We ran hybrid DFT (HSE06) on Pd6SnTe2 (P-62m) and found that its average DOS within approximately ±0.2 eV of the Fermi level is 0.336 states/eV per atom.

When a (101)-oriented Zr4NiGa surface (P4/mcc, no. 124) (4.1 Å film) is calculated with r2SCAN+rVV10, the average DOS within approximately ±0.2 eV of the Fermi level is 0.953 states/eV per atom.

We ran hybrid DFT (HSE06) on the (10-10) surface of Ti3In3Al2 (P-62m) (12.8 Å film) and found that its average DOS within approximately ±0.2 eV of the Fermi level is 0.409 states/eV per atom.

We ran DFT (LDA) on a (010)-oriented ordered Sn0.25Ge0.75 surface (Imm2, no. 44) (6.8 Å film, hydrogen-capped) and found that its average DOS within approximately ±0.2 eV of the Fermi level is 0.030 states/eV per atom.

When a (010)-oriented La3RuTe surface (C2/m, no. 12) (4.3 Å film) is calculated with DFT-PBEsol, the average DOS within approximately ±0.2 eV of the Fermi level is 0.862 states/eV per atom.

We ran DFT-PBEsol on a (110)-oriented TiW2CrN2 surface (P4mm, no. 99) (4.2 Å film) and found that its average DOS within approximately ±0.2 eV of the Fermi level is 0.773 states/eV per atom.

We ran DFT (LDA) on Eu2O2S (P-3m1, no. 164) and found that its average DOS within approximately ±0.2 eV of the Fermi level is 1.976 states/eV per atom, its spin polarization P close to the Fermi level is 100 % and its largest local magnetic moment (spin contribution) is 6.087 μ_B.

We ran DFT-PBEsol on a (100)-oriented Zr5GaSn2 surface (I4/mcm, no. 140) (11.1 Å film) and found that its average DOS within approximately ±0.2 eV of the Fermi level is 1.048 states/eV per atom.

We ran hybrid DFT (HSE06) on a (10-10)-oriented Ba2Pt4InSn surface (P-3m1, no. 164) (12.0 Å film) and found that its average DOS within approximately ±0.2 eV of the Fermi level is 0.451 states/eV per atom.

We ran DFT (LDA) on the (111) surface of L12 ZrAl3 (Pm-3m) (9.4 Å film) and found that its average DOS within approximately ±0.2 eV of the Fermi level is 0.364 states/eV per atom.

We ran DFT-PBEsol on a (110)-oriented V5WRu4 surface (P4/mmm, no. 123) (8.5 Å film) and found that its average DOS within approximately ±0.2 eV of the Fermi level is 0.996 states/eV per atom.

We ran DFT (r2SCAN) on a (010)-oriented Ta2W4Mo surface (Cm, no. 8) (9.0 Å film) and found that its average DOS within approximately ±0.2 eV of the Fermi level is 0.665 states/eV per atom.